Computed values

formula  system  functional  remark  segregation energy relative to a substitutional site in bulk Ru (negative = favorable segregation) [eV]
Zr at the Σ7 (0001) twist grain boundary in hcp Ru  Ru substitutional site, 3.2 Å off the boundary plane, 1 solute/1.33 nm²  DFT-r2SCAN  this method missed its lab check  0.08